DFT results

transition-state theory on r2SCAN+rVV10 gives an isolated S adatom on Cu(111) (remark: this method missed its lab check on barriers) a k_hop per path along the easiest direction (T = 25 °C) of 9.2e+09 s⁻¹, a k_hop per path along the easiest direction (T = 100 °C) of 3.2e+10 s⁻¹ and a k_hop per path along the easiest direction (T = 250 °C) of 1.3e+11 s⁻¹.